First-principles data

## MgTa0.5Bi1.5O6 (P42/mnm), random alloy
DFT-r2SCAN results
mean nearest-neighbour Ta–O distance: 2.00 Å
mean nearest-neighbour Bi–O distance: 2.10 Å